Calculated properties

Q: What does r2SCAN+rVV10//rev-vdW-DF2 give for the H-transfer step from adsorbed HCOOH to the Mo(111) surface, HCOOH* → COOH* + H* (remark: not checked against measurements)?
A: The ΔE of reaction with adsorbates at infinite separation is -0.42 eV.

Q: What does optB88-vdW//rev-vdW-DF2 give for the decomposition step of surface-bound cyclic CH2CH2CH2CH2CH2CH2 to cyclic CH2CH2CH2CH2CH2CH plus adsorbed H on Ru(10-15) (remark: not checked against measurements)?
A: The ΔE of reaction with adsorbates at infinite separation is -0.22 eV.